Calculations on calcite-type GaBO$_3$ (temperature: 300, grain: 20) with r2SCAN meta-GGA yield a maximum directional lattice thermal conductivity at 300 K from the Boltzmann transport equation with r2SCAN of 17.52 W m⁻¹ K⁻¹, a Tr(κ$_L$)/3 of the isotopically pure material at 300 K (BTE, r2SCAN functional) of 17.45 W m⁻¹ K⁻¹, a 4-phonon to total scattering rate ratio for heat-carrying modes (phonon BTE, r2SCAN, 300 K) of 2.9 %, a mean free path above which phonons carry half of the heat at 300 K (Boltzmann transport, r²SCAN) of 38.8 nm, a r2SCAN-BTE κ$_l$ ∥ a at 300 K of 16.91 W m⁻¹ K⁻¹ and a r2SCAN lattice thermal conductivity κ$_L$ in the b direction at 300 K from the phonon Boltzmann equation of 16.91 W m⁻¹ K⁻¹.
With r2SCAN+rVV10, we obtain for ReF$_4$ (space group I4/mmm, no. 139) (temperature: 300) (remark: without scattering by spins) a maximum directional lattice thermal conductivity at 300 K from the Boltzmann transport equation with r2SCAN of 10.09 W m⁻¹ K⁻¹, a Tr(κ$_L$)/3 of the isotopically pure material at 300 K (BTE, r2SCAN functional) of 7.66 W m⁻¹ K⁻¹, a r2SCAN-BTE κ$_l$ ∥ a at 300 K of 10.09 W m⁻¹ K⁻¹, a r2SCAN lattice thermal conductivity κ$_L$ in the b direction at 300 K from the phonon Boltzmann equation of 10.09 W m⁻¹ K⁻¹ and a lattice thermal conductivity κ$_L$ in the c direction at 300 K from the phonon BTE with the r2SCAN functional of 2.77 W m⁻¹ K⁻¹.
With r2SCAN meta-GGA, we obtain for cubic BaSnO$_3$ (space group Pm$\bar{3}$m, no. 221) a maximum directional lattice thermal conductivity at 300 K from the Boltzmann transport equation with r2SCAN of 8.42 W m⁻¹ K⁻¹.
With r2SCAN meta-GGA, we obtain for Li$_2$SmScFe$_2$H$_{12}$ (space group I$\bar{4}$2d, no. 122) (temperature: 300) a maximum directional lattice thermal conductivity at 300 K from the Boltzmann transport equation with r2SCAN of 3.12 W m⁻¹ K⁻¹, a Tr(κ$_L$)/3 of the isotopically pure material at 300 K (BTE, r2SCAN functional) of 3.03 W m⁻¹ K⁻¹, a 4-phonon to total scattering rate ratio for heat-carrying modes (phonon BTE, r2SCAN, 300 K) of 14.0 %, a mean free path above which phonons carry half of the heat at 300 K (Boltzmann transport, r²SCAN) of 27.5 nm, a r2SCAN-BTE κ$_l$ ∥ a at 300 K of 3.12 W m⁻¹ K⁻¹ and a r2SCAN lattice thermal conductivity κ$_L$ in the b direction at 300 K from the phonon Boltzmann equation of 3.12 W m⁻¹ K⁻¹.
Calculations on LiMgTa$_2$O$_4$F (space group P$\bar{6}$c2, no. 188) (temperature: 300) with r2SCAN meta-GGA yield a maximum directional lattice thermal conductivity at 300 K from the Boltzmann transport equation with r2SCAN of 18.51 W m⁻¹ K⁻¹, a Tr(κ$_L$)/3 of the isotopically pure material at 300 K (BTE, r2SCAN functional) of 13.76 W m⁻¹ K⁻¹, a 4-phonon to total scattering rate ratio for heat-carrying modes (phonon BTE, r2SCAN, 300 K) of 7.7 %, a mean free path above which phonons carry half of the heat at 300 K (Boltzmann transport, r²SCAN) of 47.0 nm, a r2SCAN-BTE κ$_l$ ∥ a at 300 K of 18.51 W m⁻¹ K⁻¹ and a r2SCAN lattice thermal conductivity κ$_L$ in the b direction at 300 K from the phonon Boltzmann equation of 18.51 W m⁻¹ K⁻¹.
Calculations on CdZn$_2$Sb$_3$ (space group P2$_1$/c, no. 14) (temperature: 300) with r2SCAN meta-GGA yield a maximum directional lattice thermal conductivity at 300 K from the Boltzmann transport equation with r2SCAN of 1.90 W m⁻¹ K⁻¹, a Tr(κ$_L$)/3 of the isotopically pure material at 300 K (BTE, r2SCAN functional) of 1.61 W m⁻¹ K⁻¹, a 4-phonon to total scattering rate ratio for heat-carrying modes (phonon BTE, r2SCAN, 300 K) of 11.8 %, a mean free path above which phonons carry half of the heat at 300 K (Boltzmann transport, r²SCAN) of 136.2 nm, a r2SCAN-BTE κ$_l$ ∥ a at 300 K of 1.84 W m⁻¹ K⁻¹ and a r2SCAN lattice thermal conductivity κ$_L$ in the b direction at 300 K from the phonon Boltzmann equation of 1.27 W m⁻¹ K⁻¹.
Calculations on K$_2$HgTiO$_4$ (space group Pnma, no. 62) (temperature: 300) with r2SCAN+rVV10 yield a maximum directional lattice thermal conductivity at 300 K from the Boltzmann transport equation with r2SCAN of 2.36 W m⁻¹ K⁻¹, a Tr(κ$_L$)/3 of the isotopically pure material at 300 K (BTE, r2SCAN functional) of 1.57 W m⁻¹ K⁻¹, a 4-phonon to total scattering rate ratio for heat-carrying modes (phonon BTE, r2SCAN, 300 K) of 10.0 %, a mean free path above which phonons carry half of the heat at 300 K (Boltzmann transport, r²SCAN) of 4.7 nm, a r2SCAN-BTE κ$_l$ ∥ a at 300 K of 1.59 W m⁻¹ K⁻¹ and a r2SCAN lattice thermal conductivity κ$_L$ in the b direction at 300 K from the phonon Boltzmann equation of 2.36 W m⁻¹ K⁻¹.
With r2SCAN meta-GGA, we obtain for HfAl$_4$C$_4$ (space group R$\bar{3}$m, no. 166) (temperature: 300) a maximum directional lattice thermal conductivity at 300 K from the Boltzmann transport equation with r2SCAN of 24.98 W m⁻¹ K⁻¹, a Tr(κ$_L$)/3 of the isotopically pure material at 300 K (BTE, r2SCAN functional) of 19.66 W m⁻¹ K⁻¹, a 4-phonon to total scattering rate ratio for heat-carrying modes (phonon BTE, r2SCAN, 300 K) of 4.3 %, a mean free path above which phonons carry half of the heat at 300 K (Boltzmann transport, r²SCAN) of 32.2 nm, a r2SCAN-BTE κ$_l$ ∥ a at 300 K of 24.98 W m⁻¹ K⁻¹ and a r2SCAN lattice thermal conductivity κ$_L$ in the b direction at 300 K from the phonon Boltzmann equation of 24.98 W m⁻¹ K⁻¹.
Calculations on GaAl4As5 (space group Cmc21) (temperature: 300) with r2SCAN+rVV10 yield a maximum directional lattice thermal conductivity at 300 K from the Boltzmann transport equation with r2SCAN of 42.67 W m⁻¹ K⁻¹, a Tr(κ$_L$)/3 of the isotopically pure material at 300 K (BTE, r2SCAN functional) of 39.01 W m⁻¹ K⁻¹, a 4-phonon to total scattering rate ratio for heat-carrying modes (phonon BTE, r2SCAN, 300 K) of 11.0 %, a mean free path above which phonons carry half of the heat at 300 K (Boltzmann transport, r²SCAN) of 392.7 nm, a r2SCAN-BTE κ$_l$ ∥ a at 300 K of 33.26 W m⁻¹ K⁻¹ and a r2SCAN lattice thermal conductivity κ$_L$ in the b direction at 300 K from the phonon Boltzmann equation of 40.15 W m⁻¹ K⁻¹.
With r2SCAN meta-GGA, we obtain for Ag$_2$BeGeTe$_4$ (space group I$\bar{4}$, no. 82) (temperature: 300) a maximum directional lattice thermal conductivity at 300 K from the Boltzmann transport equation with r2SCAN of 1.80 W m⁻¹ K⁻¹, a Tr(κ$_L$)/3 of the isotopically pure material at 300 K (BTE, r2SCAN functional) of 1.72 W m⁻¹ K⁻¹, a 4-phonon to total scattering rate ratio for heat-carrying modes (phonon BTE, r2SCAN, 300 K) of 20.6 %, a mean free path above which phonons carry half of the heat at 300 K (Boltzmann transport, r²SCAN) of 62.7 nm, a r2SCAN-BTE κ$_l$ ∥ a at 300 K of 1.80 W m⁻¹ K⁻¹ and a r2SCAN lattice thermal conductivity κ$_L$ in the b direction at 300 K from the phonon Boltzmann equation of 1.80 W m⁻¹ K⁻¹.
Calculations on Mo$_4$SiO$_8$ (space group F$\bar{4}$3m, no. 216) (temperature: 300) with r2SCAN meta-GGA yield a maximum directional lattice thermal conductivity at 300 K from the Boltzmann transport equation with r2SCAN of 31.25 W m⁻¹ K⁻¹, a Tr(κ$_L$)/3 of the isotopically pure material at 300 K (BTE, r2SCAN functional) of 33.00 W m⁻¹ K⁻¹, a 4-phonon to total scattering rate ratio for heat-carrying modes (phonon BTE, r2SCAN, 300 K) of 2.7 %, a mean free path above which phonons carry half of the heat at 300 K (Boltzmann transport, r²SCAN) of 235.5 nm, a r2SCAN-BTE κ$_l$ ∥ a at 300 K of 31.25 W m⁻¹ K⁻¹ and a r2SCAN lattice thermal conductivity κ$_L$ in the b direction at 300 K from the phonon Boltzmann equation of 31.25 W m⁻¹ K⁻¹.
With r2SCAN+rVV10, we obtain for chalcopyrite CuBSe$_2$ (space group I$\bar{4}$2d, no. 122) (temperature: 300) a maximum directional lattice thermal conductivity at 300 K from the Boltzmann transport equation with r2SCAN of 8.46 W m⁻¹ K⁻¹, a Tr(κ$_L$)/3 of the isotopically pure material at 300 K (BTE, r2SCAN functional) of 8.27 W m⁻¹ K⁻¹, a 4-phonon to total scattering rate ratio for heat-carrying modes (phonon BTE, r2SCAN, 300 K) of 6.8 %, a mean free path above which phonons carry half of the heat at 300 K (Boltzmann transport, r²SCAN) of 105.7 nm, a r2SCAN-BTE κ$_l$ ∥ a at 300 K of 7.72 W m⁻¹ K⁻¹ and a r2SCAN lattice thermal conductivity κ$_L$ in the b direction at 300 K from the phonon Boltzmann equation of 7.72 W m⁻¹ K⁻¹.
Calculations on Cs$_2$RbKHf$_2$Mo$_2$N$_8$ (space group P2$_1$, no. 4) (temperature: 300) with r2SCAN meta-GGA yield a maximum directional lattice thermal conductivity at 300 K from the Boltzmann transport equation with r2SCAN of 0.91 W m⁻¹ K⁻¹, a Tr(κ$_L$)/3 of the isotopically pure material at 300 K (BTE, r2SCAN functional) of 0.88 W m⁻¹ K⁻¹, a 4-phonon to total scattering rate ratio for heat-carrying modes (phonon BTE, r2SCAN, 300 K) of 26.9 %, a mean free path above which phonons carry half of the heat at 300 K (Boltzmann transport, r²SCAN) of 5.1 nm, a r2SCAN-BTE κ$_l$ ∥ a at 300 K of 0.90 W m⁻¹ K⁻¹ and a r2SCAN lattice thermal conductivity κ$_L$ in the b direction at 300 K from the phonon Boltzmann equation of 0.86 W m⁻¹ K⁻¹.
With r2SCAN meta-GGA, we obtain for cubic Ca$_2$Si (temperature: 300) a maximum directional lattice thermal conductivity at 300 K from the Boltzmann transport equation with r2SCAN of 9.00 W m⁻¹ K⁻¹, a Tr(κ$_L$)/3 of the isotopically pure material at 300 K (BTE, r2SCAN functional) of 9.22 W m⁻¹ K⁻¹, a proportion of the scattering of heat-conducting phonons due to four-phonon processes at 300 K with the r²SCAN meta-GGA of 5 %, a mean free path above which phonons carry half of the heat at 300 K (Boltzmann transport, r²SCAN) of 38.8 nm, a r2SCAN-BTE κ$_l$ ∥ a at 300 K of 9.00 W m⁻¹ K⁻¹ and a r2SCAN lattice thermal conductivity κ$_L$ in the b direction at 300 K from the phonon Boltzmann equation of 9.00 W m⁻¹ K⁻¹.
With r2SCAN meta-GGA, we obtain for SiB4O8 (space group Pba2) (temperature: 300) a maximum directional lattice thermal conductivity at 300 K from the Boltzmann transport equation with r2SCAN of 53.47 W m⁻¹ K⁻¹, a Tr(κ$_L$)/3 of the isotopically pure material at 300 K (BTE, r2SCAN functional) of 50.96 W m⁻¹ K⁻¹, a 4-phonon to total scattering rate ratio for heat-carrying modes (phonon BTE, r2SCAN, 300 K) of 4.8 %, a mean free path above which phonons carry half of the heat at 300 K (Boltzmann transport, r²SCAN) of 209.6 nm, a r2SCAN-BTE κ$_l$ ∥ a at 300 K of 53.47 W m⁻¹ K⁻¹ and a r2SCAN lattice thermal conductivity κ$_L$ in the b direction at 300 K from the phonon Boltzmann equation of 49.45 W m⁻¹ K⁻¹.
Calculations on TlAg$_2$InO$_4$ (space group P$\bar{3}$m1, no. 164) (temperature: 300, grain: 50) with r2SCAN meta-GGA (remark: without scattering by electrons) yield a maximum directional lattice thermal conductivity at 300 K from the Boltzmann transport equation with r2SCAN of 11.76 W m⁻¹ K⁻¹, a Tr(κ$_L$)/3 of the isotopically pure material at 300 K (BTE, r2SCAN functional) of 9.61 W m⁻¹ K⁻¹, a r2SCAN-BTE κ$_l$ ∥ a at 300 K of 8.46 W m⁻¹ K⁻¹, a r2SCAN lattice thermal conductivity κ$_L$ in the b direction at 300 K from the phonon Boltzmann equation of 8.46 W m⁻¹ K⁻¹ and a lattice thermal conductivity κ$_L$ in the c direction at 300 K from the phonon BTE with the r2SCAN functional of 11.76 W m⁻¹ K⁻¹.
With r2SCAN meta-GGA, we obtain for BeSiS$_3$ (space group P4$_2$/mcm, no. 132) (temperature: 300) a maximum directional lattice thermal conductivity at 300 K from the Boltzmann transport equation with r2SCAN of 20.11 W m⁻¹ K⁻¹, a Tr(κ$_L$)/3 of the isotopically pure material at 300 K (BTE, r2SCAN functional) of 18.60 W m⁻¹ K⁻¹, a 4-phonon to total scattering rate ratio for heat-carrying modes (phonon BTE, r2SCAN, 300 K) of 5.2 %, a mean free path above which phonons carry half of the heat at 300 K (Boltzmann transport, r²SCAN) of 81.0 nm, a r2SCAN-BTE κ$_l$ ∥ a at 300 K of 17.13 W m⁻¹ K⁻¹ and a r2SCAN lattice thermal conductivity κ$_L$ in the b direction at 300 K from the phonon Boltzmann equation of 17.13 W m⁻¹ K⁻¹.
With r2SCAN+rVV10, we obtain for PbPtS$_3$ (space group Pnma, no. 62) (temperature: 300) a maximum directional lattice thermal conductivity at 300 K from the Boltzmann transport equation with r2SCAN of 8.24 W m⁻¹ K⁻¹, a Tr(κ$_L$)/3 of the isotopically pure material at 300 K (BTE, r2SCAN functional) of 3.80 W m⁻¹ K⁻¹, a 4-phonon to total scattering rate ratio for heat-carrying modes (phonon BTE, r2SCAN, 300 K) of 11.0 %, a mean free path above which phonons carry half of the heat at 300 K (Boltzmann transport, r²SCAN) of 16.8 nm, a r2SCAN-BTE κ$_l$ ∥ a at 300 K of 1.76 W m⁻¹ K⁻¹ and a r2SCAN lattice thermal conductivity κ$_L$ in the b direction at 300 K from the phonon Boltzmann equation of 8.24 W m⁻¹ K⁻¹.
Calculations on half-Heusler ZrNiGe (temperature: 300, grain: 20) with r2SCAN+rVV10 yield a maximum directional lattice thermal conductivity at 300 K from the Boltzmann transport equation with r2SCAN of 21.38 W m⁻¹ K⁻¹, a Tr(κ$_L$)/3 of the isotopically pure material at 300 K (BTE, r2SCAN functional) of 25.43 W m⁻¹ K⁻¹, a 4-phonon to total scattering rate ratio for heat-carrying modes (phonon BTE, r2SCAN, 300 K) of 5.2 %, a mean free path above which phonons carry half of the heat at 300 K (Boltzmann transport, r²SCAN) of 46.7 nm, a r2SCAN-BTE κ$_l$ ∥ a at 300 K of 21.38 W m⁻¹ K⁻¹ and a r2SCAN lattice thermal conductivity κ$_L$ in the b direction at 300 K from the phonon Boltzmann equation of 21.38 W m⁻¹ K⁻¹.
Calculations on ZnWN$_2$ (space group P3m1, no. 156) (temperature: 300) with r2SCAN meta-GGA (remark: without scattering by electrons) yield a maximum directional lattice thermal conductivity at 300 K from the Boltzmann transport equation with r2SCAN of 28.51 W m⁻¹ K⁻¹, a Tr(κ$_L$)/3 of the isotopically pure material at 300 K (BTE, r2SCAN functional) of 23.06 W m⁻¹ K⁻¹, a r2SCAN-BTE κ$_l$ ∥ a at 300 K of 28.51 W m⁻¹ K⁻¹, a r2SCAN lattice thermal conductivity κ$_L$ in the b direction at 300 K from the phonon Boltzmann equation of 28.51 W m⁻¹ K⁻¹ and a lattice thermal conductivity κ$_L$ in the c direction at 300 K from the phonon BTE with the r2SCAN functional of 9.28 W m⁻¹ K⁻¹.
Calculations on KTlGa$_2$Te$_3$ (space group C2/m, no. 12) with r2SCAN+rVV10 yield a maximum directional lattice thermal conductivity at 300 K from the Boltzmann transport equation with r2SCAN of 0.73 W m⁻¹ K⁻¹.
With r2SCAN+rVV10, we obtain for TlSbSe$_2$ (space group P$\bar{1}$, no. 2) a maximum directional lattice thermal conductivity at 300 K from the Boltzmann transport equation with r2SCAN of 0.67 W m⁻¹ K⁻¹.
Calculations on KLaSn3Te5 (space group R3m) (temperature: 300) with r2SCAN+rVV10 yield a maximum directional lattice thermal conductivity at 300 K from the Boltzmann transport equation with r2SCAN of 1.28 W m⁻¹ K⁻¹, a Tr(κ$_L$)/3 of the isotopically pure material at 300 K (BTE, r2SCAN functional) of 1.10 W m⁻¹ K⁻¹, a 4-phonon to total scattering rate ratio for heat-carrying modes (phonon BTE, r2SCAN, 300 K) of 12.5 %, a mean free path above which phonons carry half of the heat at 300 K (Boltzmann transport, r²SCAN) of 11.2 nm, a r2SCAN-BTE κ$_l$ ∥ a at 300 K of 1.28 W m⁻¹ K⁻¹ and a r2SCAN lattice thermal conductivity κ$_L$ in the b direction at 300 K from the phonon Boltzmann equation of 1.28 W m⁻¹ K⁻¹.
Calculations on NaAlSn4Ge (space group P1) (temperature: 300) with r2SCAN+rVV10 yield a maximum directional lattice thermal conductivity at 300 K from the Boltzmann transport equation with r2SCAN of 2.44 W m⁻¹ K⁻¹, a Tr(κ$_L$)/3 of the isotopically pure material at 300 K (BTE, r2SCAN functional) of 2.20 W m⁻¹ K⁻¹, a 4-phonon to total scattering rate ratio for heat-carrying modes (phonon BTE, r2SCAN, 300 K) of 13.2 %, a mean free path above which phonons carry half of the heat at 300 K (Boltzmann transport, r²SCAN) of 92.3 nm, a r2SCAN-BTE κ$_l$ ∥ a at 300 K of 1.95 W m⁻¹ K⁻¹ and a r2SCAN lattice thermal conductivity κ$_L$ in the b direction at 300 K from the phonon Boltzmann equation of 2.41 W m⁻¹ K⁻¹.
Calculations on ScTaO$_4$ (space group I$\bar{4}$m2, no. 119) (temperature: 300) with r2SCAN meta-GGA yield a maximum directional lattice thermal conductivity at 300 K from the Boltzmann transport equation with r2SCAN of 16.26 W m⁻¹ K⁻¹, a Tr(κ$_L$)/3 of the isotopically pure material at 300 K (BTE, r2SCAN functional) of 12.39 W m⁻¹ K⁻¹, a 4-phonon to total scattering rate ratio for heat-carrying modes (phonon BTE, r2SCAN, 300 K) of 8.7 %, a mean free path above which phonons carry half of the heat at 300 K (Boltzmann transport, r²SCAN) of 32.0 nm, a r2SCAN-BTE κ$_l$ ∥ a at 300 K of 16.26 W m⁻¹ K⁻¹ and a r2SCAN lattice thermal conductivity κ$_L$ in the b direction at 300 K from the phonon Boltzmann equation of 16.26 W m⁻¹ K⁻¹.
With r2SCAN meta-GGA, we obtain for LuHO (space group P21/c) a maximum directional lattice thermal conductivity at 300 K from the Boltzmann transport equation with r2SCAN of 29.66 W m⁻¹ K⁻¹.
Calculations on Sr$_3$LaBi$_3$ (space group C2, no. 5) with r2SCAN+rVV10 yield a maximum directional lattice thermal conductivity at 300 K from the Boltzmann transport equation with r2SCAN of 1.27 W m⁻¹ K⁻¹.
Calculations on ScAlF$_6$ (space group R$\bar{3}$, no. 148) (temperature: 300, grain: 20) with r2SCAN meta-GGA yield a maximum directional lattice thermal conductivity at 300 K from the Boltzmann transport equation with r2SCAN of 6.70 W m⁻¹ K⁻¹, a Tr(κ$_L$)/3 of the isotopically pure material at 300 K (BTE, r2SCAN functional) of 5.54 W m⁻¹ K⁻¹, a 4-phonon to total scattering rate ratio for heat-carrying modes (phonon BTE, r2SCAN, 300 K) of 17.2 %, a mean free path above which phonons carry half of the heat at 300 K (Boltzmann transport, r²SCAN) of 5.6 nm, a r2SCAN-BTE κ$_l$ ∥ a at 300 K of 4.96 W m⁻¹ K⁻¹ and a r2SCAN lattice thermal conductivity κ$_L$ in the b direction at 300 K from the phonon Boltzmann equation of 4.96 W m⁻¹ K⁻¹.
With r2SCAN meta-GGA, we obtain for ThIrSb (space group F$\bar{4}$3m, no. 216) (temperature: 300) a maximum directional lattice thermal conductivity at 300 K from the Boltzmann transport equation with r2SCAN of 1.71 W m⁻¹ K⁻¹, a Tr(κ$_L$)/3 of the isotopically pure material at 300 K (BTE, r2SCAN functional) of 1.71 W m⁻¹ K⁻¹, a 4-phonon to total scattering rate ratio for heat-carrying modes (phonon BTE, r2SCAN, 300 K) of 15.3 %, a mean free path above which phonons carry half of the heat at 300 K (Boltzmann transport, r²SCAN) of 6.9 nm, a r2SCAN-BTE κ$_l$ ∥ a at 300 K of 1.71 W m⁻¹ K⁻¹ and a r2SCAN lattice thermal conductivity κ$_L$ in the b direction at 300 K from the phonon Boltzmann equation of 1.71 W m⁻¹ K⁻¹.
Calculations on Cs$_4$Mg$_3$Br$_4$Cl$_6$ (space group Cmce, no. 64) (temperature: 300) with r2SCAN meta-GGA yield a maximum directional lattice thermal conductivity at 300 K from the Boltzmann transport equation with r2SCAN of 0.40 W m⁻¹ K⁻¹, a Tr(κ$_L$)/3 of the isotopically pure material at 300 K (BTE, r2SCAN functional) of 0.35 W m⁻¹ K⁻¹, a 4-phonon to total scattering rate ratio for heat-carrying modes (phonon BTE, r2SCAN, 300 K) of 17.4 %, a mean free path above which phonons carry half of the heat at 300 K (Boltzmann transport, r²SCAN) of 5.7 nm, a r2SCAN-BTE κ$_l$ ∥ a at 300 K of 0.37 W m⁻¹ K⁻¹ and a r2SCAN lattice thermal conductivity κ$_L$ in the b direction at 300 K from the phonon Boltzmann equation of 0.27 W m⁻¹ K⁻¹.
With r2SCAN meta-GGA, we obtain for Na$_7$BiMg$_2$HgTeO$_{12}$ (space group C2, no. 5) a maximum directional lattice thermal conductivity at 300 K from the Boltzmann transport equation with r2SCAN of 2.71 W m⁻¹ K⁻¹.
With r2SCAN meta-GGA, we obtain for ZnGa$_2$GeN$_4$ (space group Pmc2$_1$, no. 26) a maximum directional lattice thermal conductivity at 300 K from the Boltzmann transport equation with r2SCAN of 73.18 W m⁻¹ K⁻¹.